Simulation summary

Ir₃MnSr₂Ge₄ in P4̄m2, no. 115 was studied in r2SCAN, where its Fermi-level density of states equals 0.56 per eV per atom. Sr3Mn2RhO9 in P-3m1 was studied in r2SCAN+U, where its Fermi-level density of states equals 0.25 per eV per atom. Rh₂TmSi₂ in I4/mmm, no. 139 was studied in r2SCAN, where its Fermi-level density of states equals 0.42 per eV per atom. AlHfAu₂ in P6₃/mmc, no. 194 was studied in r2SCAN, where its Fermi-level density of states equals 0.44 per eV per atom. SnInSc₄C₂ in P6̄m2, no. 187 was studied in r2SCAN, where its Fermi-level density of states equals 0.19 per eV per atom. Sc3TiCo2 in Cmcm was studied in r2SCAN, where its Fermi-level density of states equals 0.66 per eV per atom. Within r2SCAN, TcScCa₂O₆ in P2₁/c, no. 14 is found to have a Fermi-level density of states of 0.17 per eV per atom. RuCoLaB₂ in I4̄m2, no. 119 was studied in r2SCAN, where its Fermi-level density of states equals 0.24 per eV per atom.